We ran r²SCAN on S_O in bixbyite indium oxide [Ia-3, cubic] and found that its Bader charge of the S atom in charge state +6 is 2.57 e, its Bader charge of the S atom in charge state +4 is 1.20 e, its Bader charge of the S atom in charge state +2 is -0.10 e and its Bader charge of the S atom in charge state 0 is -0.98 e.
When S on O's site in monoclinic ZrO2 [P21/c] (on the 4e site with 3 Zr + 1 O neighbours at a mean 2.21 Å) is calculated with r²SCAN, the Bader charge of the S atom in charge state +6 is 2.59 e, the Bader charge of the S atom in charge state +4 is 1.19 e, the Bader charge of the S atom in charge state +2 is -0.11 e, the Bader charge of the S atom in charge state 0 is -1.14 e and the Bader charge of the S atom in charge state -2 is -1.27 e.